Compound, Symmetry, Case, Theory, Remark, Result
Ru (ruthenium metal), "P6_3/mmc, no. 194", "complex formed by two interstitial nitrogen atoms, 96-atom host supercell, solutes separated by 2.58 Å, 3 host atoms adjacent to both, 6 ruthenium atoms around each nitrogen", r2SCAN meta-GGA, -, excess relaxation volume of the pair over the two separated defects combined 0.1 Å3; maximum displacement d_max of the host atoms 0.17 angstrom; Bader charge on N -1.07 e; shortest N-Ru interatomic distance 1.94 angstrom
gas-phase dissociative ionization e⁻ + YMeCl2 → YCl2 + CH3⁺ + 2 e⁻, -, -, r²SCAN-D4//ωB97X-D3(BJ), not checked against measurements, thermochemical threshold at 0 K 12.87 eV
vacant O site in amorphous In–Ga oxide (In:Ga = 3:1), -, "sample #2 (180 atoms), Fermi level at the CBM, relative to ½O2", HSE06 (relaxed in HSE06), a learned potential made the glass; not checked against measurements, "formation energy E^f[X^q] of the lowest-energy site, q = +2 1.40 eV; formation energy E^f[X^q] of the lowest-energy site, q = 0 2.46 eV"
non-crystalline SiO2 with 4.1 surface OH groups per square nanometer, -, "reaction O-[C6H12BO2]* + MoO2Cl2 → O-MoOCl2(O[C6H12BO2])* at a full inhibitor layer of pinacolborane (bound by HBpin + H* → BC6H12O2* + H2; 2.8 per nm²), less one molecule per cell,, slab cell with a surface area of 1.45 nm²", HSE06-D3(BJ)//r²SCAN+rVV10, not checked against measurements; one patch of a glass that a learned potential made; the slab has a lower form, ETS relative to the separated reactants 0.93 eV; activation barrier from the adsorbed state 1.70 eV; reaction energy from the separated reactants to the adsorbed products -0.19 eV